Computed values

Bi2TiO5 (Pnma), (101) surface, ending in O over Ti and 2 O; r²SCAN; outer atoms move out from slab middle (O) -0.09 Å
BeB2C2 (No. 59), (011) surface, 2 C termination above Be; r²SCAN; outer atoms move out from slab middle (C) -0.35 Å
CuLuO2 (No. 166), (01-15) surface, a half-occupied layer of LuO2 termination above Cu; r²SCAN; outer atoms move out from slab middle (Lu) -0.27 Å
BeZnTe2 (No. 31), (100) surface, BeZnTe2 termination above BeZnTe2; r²SCAN+rVV10; outer atoms move out from slab middle (Zn) -0.46 Å; outer atoms move out from slab middle (Be) -0.55 Å
Lu2SiO5 (lutetium monosilicate) (No. 14), (10-1) surface, O termination above O, O and Lu; r²SCAN; outer atoms move out from slab middle (O) -0.10 Å
orthorhombic sodium azanide, (001) surface, Na termination above 2 H; r²SCAN; outer atoms move out from slab middle (Na) -1.43 Å
CoZnMgF6 (No. 163), (10-10) surface, ZnCoF4 termination above Mg2F4; r²SCAN+U; outer atoms move out from slab middle (F) 0.05 Å; outer atoms move out from slab middle (Zn) -0.15 Å; outer atoms move out from slab middle (Co) -0.10 Å
ordered W0.25Mo0.75 (No. 71), (011) surface, a half-occupied layer of Mo termination above Mo and W; r²SCAN; outer atoms move out from slab middle (Mo) -0.24 Å